[ωB97X-D3(BJ)] Mo(CH3O)F5 + CH3OH → Mo(CH3O)2F4 + HF (gas-phase protonolysis): newly formed Mo–O bond distance in product 1 = 1.81 Å, Mo-O Mayer BO (bond formed, product 1) = 1.14, Hirshfeld partial charge on the Mo atom of the first product = 1.05 e, H-F bond length in the second product (bond formed by the reaction) = 0.93 Å, H-F Mayer BO (bond formed, product 2) = 0.97
[B3LYP-D4/C-PCM] transition state of neutral hydrolysis of the Mo-O bond in MoO2(OH)-OMoO2OH (MoO3 cluster) in aqueous solution, no further explicit waters, etchant at 1 mol/L, hydrolysis; at this point: Mo-O breaks: r(Mo–O_leaving) = 3.070 Å, magnitude of the imaginary wavenumber = 69 cm-1